formula  symmetry  system  theory  longitudinal elastic constant cl (input to AMSET) [GPa]
CdP  Pbca  temperature: 900, bands: hse06, carriers: electrons, doping: 19  strained cells' stresses (r²SCAN+rVV10)  116
paracostibite CoSbS  -  temperature: 900, bands: hse06, carriers: electrons, doping: 19  strained cells' stresses (r²SCAN)  243
Tl4Ni3PdO14  R-3m  temperature: 900, bands: hse06, carriers: electrons, doping: 19  strained cells' stresses (r²SCAN+U)  330
ScSbTe3  R3m, #160  temperature: 600, bands: hse06, carriers: holes, doping: 19  strained cells' stresses (r²SCAN+rVV10)  62